Crystal; Symmetry; Theory; Result
monoclinic SrCuVTe3; P21/m, No. 11; r²SCAN+rVV10; "ħω_p 0.96 eV; rms Fermi velocity ⟨v_F²⟩^(1/2) 1.39 ×10⁵ m/s; resistivity–mean free path product (ρλ) 81.9 ×10⁻¹⁶ Ω m²; smallest intraband plasma frequency 0.62 eV; max. plasma freq. 1.15 eV; product of resistivity and electron mean free path along the most favourable axis 63.8 ×10⁻¹⁶ Ω m²"
La2Rh4Ge3As; P-4m2; r2SCAN; average interband ε₂ between 800 and 2500 nm 34
PKU-5 (Al4B6O15); -; r2SCAN; "C11 164 GPa; C12 49.1 GPa; C13 68.8 GPa; C33 405 GPa; C44 95.8 GPa; C14 -14.6 GPa"
monoclinic AgCu2CoF8; C2, No. 5; r²SCAN+U+rVV10; enthalpy of formation -1.78 eV/atom
orthorhombic Ca3BiP; Pmmn, No. 59; r²SCAN+rVV10; "effective mass of electrons along the crystallographic a axis 0.32 m_0; m_e*[001] 0.50 m_0; m_e* along b 0.95 m_0"
Sc4ZrP5; Immm; r2SCAN; volume 18.7 A^3/atom
orthorhombic CsCaYF6; Imma, No. 74; r²SCAN + SOC; "valence-band spin splitting 0.00 meV; linear spin-splitting coefficient for holes 0.00 eV Å; conduction-band spin splitting Δ_c 0.00 meV; conduction-band spin-splitting coefficient α 0.00 eV Å"
monoclinic PdCrSe4; C2/m, No. 12; HSE06; calculated electronic band gap 0.00 eV
trigonal CrRhAsO6; P-31c, No. 163; r²SCAN+U; "C11 419 GPa; C12 190 GPa; C13 156 GPa; C33 298 GPa; C44 163 GPa; C15 11.8 GPa"
YZr5Zn6; Immm; r2SCAN; "number of electrons in occupied 4d states per Y atom 2.7; centroid of the occupied Y 4d PDOS (E_F = 0) -1.80 eV; number of electrons in occupied 4d states per Zr atom 3.5; centroid of the occupied Zr 4d PDOS (E_F = 0) -1.54 eV; number of electrons in occupied 3d states per Zn atom 9.9; centroid of the occupied Zn 3d PDOS (E_F = 0) -7.15 eV"
tetragonal GdBi2O4Br; P4/mmm, No. 123; r2SCAN; maximum sphere-projected spin moment 6.89 μB
triclinic CsGaH3; P-1, No. 2; r2SCAN; volume 19.8 A^3/atom
monoclinic La4Bi2SbAs; P2/m, No. 10; r²SCAN+rVV10; compression modulus 58 GPa
monoclinic Ni4Cu3Zn2; C2/m, No. 12; r2SCAN; "mean Bader atomic volume of nickel 11.5 Å3; mean Bader atomic volume of copper 11.2 Å3; mean Bader atomic volume of zinc 10.8 Å3"
tetragonal Ru4Rh5; I4/mmm, No. 139; r2SCAN; "Bader partial charge averaged over Ru sites 0.15 e; Bader partial charge averaged over Rh sites -0.12 e"
monoclinic Pd8Pt2Zn; C2/m, No. 12; r2SCAN; "elastic shear modulus 54.2 GPa; Young modulus 149 GPa; Poisson's ratio ν 0.37; calculated density 13.3 g/cc; bulk modulus (K) 194 GPa; universal anisotropy index (5G_V/G_R + K_V/K_R − 6) 1.3"